Crystal	Symmetry	System	Method	Average volume per atom [Å³/atom]
NaLi2Zn3P3	P3m1	no spin	r2SCAN+rVV10	16.6